Simulation summary

According to HSE, a Cu_{Au} center in Au1 Ca2 Pd3 Si4 (P-4m2, tetragonal) (substitution level 1/4) has a density of states within about 0.4 eV of the Fermi level of 0.377 states/eV per atom.